First-principles data

| crystal | symmetry | system | method | remark | surface energy [J/m2] |
|---|---|---|---|---|---|
| DyThNi4 (311) | F-43m, #216 | no spin | DFT-r2SCAN | - | 1.43 |
| SrMg3GeN4 (001) | Cm, #8 | - | DFT-r2SCAN | may be polar | 1.39 |
| Mg3Rh5B2 | P4/mbm | (210) surface | DFT-r2SCAN | - | 1.83 |
| LaNi4Si (041) | Cmmm, #65 | no spin | DFT-r2SCAN | - | 1.63 |
| AgInI4 | P2/c | (011) surface | r²SCAN+rVV10 | - | 0.23 |
| NiAgBi2 (10-10) | P-3m1, #164 | no spin | r²SCAN+rVV10 | - | 0.83 |
| antimony selenide bromide (SbSeBr) | Pnma, #62 | (102) surface plane | r²SCAN+rVV10 | - | 0.25 |
| tetragonal dichromium boride (332) | - | no spin | DFT-r2SCAN | - | 3.84 |
| Ho4InS2 (012) | Cmcm, #63 | - | r²SCAN+rVV10 | - | 1.26 |
| TiV5 (011) | P-1, #2 | - | DFT-r2SCAN | - | 2.50 |
| NbSi (111) | Cmcm, #63 | - | DFT-r2SCAN | - | 1.40 |
| NaPF6 | Fm-3m | (320) surface | r²SCAN+rVV10 | - | 0.27 |
| TaGe (111) | P213, #198 | - | DFT-r2SCAN | - | 2.11 |
| K5Sc3F14 (101) | P4/mnc, #128 | - | DFT-r2SCAN | - | 0.51 |
| In2Ge2O7 | Fd-3m | (110) surface | DFT-r2SCAN | may be polar | 1.66 |
| Sm3GaO6 (110) | Cmc21, #36 | - | DFT-r2SCAN | - | 1.09 |
| Zr2S (210) | Pnnm, #58 | - | DFT-PBEsol | - | 1.66 |
| A15 Nb3Ir (111) | - | - | DFT-r2SCAN | - | 2.86 |
| GeSiTe3 (0001) | P-31m, #162 | - | r²SCAN+rVV10 | - | 0.17 |
| Ba2Cu2O5 | Pna21 | (001) surface | r²SCAN+U+rVV10 | - | 0.62 |
| Cd2MnTe3 (116) | I-4m2, #119 | - | DFT-r2SCAN | - | 0.31 |
| cubic spinel zinc orthogermanate (100) | - | - | DFT-r2SCAN | may be polar | 1.82 |
| silicon ditelluride (SiTe2) | Ibam, #72 | (310) surface plane | r²SCAN+rVV10 | - | 0.16 |
| Hf3Se (130) | Cmcm, #63 | - | DFT-r2SCAN | - | 1.49 |
| Sr4CoSbO8 | Cmmm | (010) surface | DFT-r2SCAN | - | 0.76 |
| YAu3Ga2 (211) | Pnma, #62 | - | DFT-r2SCAN | - | 1.01 |
| Bi13O20 | I23 | (111) surface | DFT-r2SCAN | may be polar | 0.47 |
| Cd5TeSe4 | P3m1 | (10-11) surface | r²SCAN+rVV10 | perhaps lowered by a distortion | 0.47 |
| ordered Hf0.5Ti0.5Ru (101) | P4/mmm, #123 | - | DFT-r2SCAN | - | 2.80 |
| Ho3ScO6 (0001) | R-3, #148 | - | DFT-r2SCAN | - | 1.48 |
| TiAl2 | Cmmm | (131) surface | DFT-r2SCAN | - | 1.62 |
| V6NiGa | Pm-3 | (201) surface | DFT-r2SCAN | - | 2.59 |